formula; space group; case; functional; Bader effective charge of an individual N atom at a distance of 3.1 Å from the defect center [e]; ⟨q_Bader⟩ over 2 Si atoms at 3.2 Å from the defect centre [e]; ⟨q_Bader⟩ over 2 Si atoms at 3.3 Å from the defect centre [e]; Bader effective charge of an individual N atom at a distance of 3.6 Å from the defect center [e]; ⟨q_Bader⟩ over 2 Si atoms at 4.2 Å from the defect centre [e]
beta-silicon nitride; P6_3/m, No. 176; C at the Si position paired with Ge at the Si position, defect charge of 0; DFT (r2SCAN); -2.12; 3.10; 3.12; -2.34; 3.10